First-principles data

| crystal | case | theory | remark | result |
|---|---|---|---|---|
| unsaturated bond on a Ga atom bonded to three N atoms, close to the interface of Al2SiO5 on GaN(0001) | 0.9 Å into the GaN from interface 1, the Ga face, (0001), of GaN against Al2SiO5, total charge 0, reaction: among the atoms of Ga• + H2, a step that breaks H-H and forms Ga-H | RPBE | one path at one site in one model; a more direct path may be much lower; not checked against measurements | forward energy barrier 0.67 eV |
| missing O atom near the interface of amorphous Al2O3 with amorphous SiO2 | 1.2 Å into the amorphous Al2O3 from interface 2, total charge +1, reaction: H in the O vacancy → the vacancy + H on a nearby anion | r2SCAN | one path at one site in one model; may include a change elsewhere in the stack; more than one step, with one saddle converged; not checked against measurements | forward energy barrier 2.63 eV; Ea,rev 1.19 eV |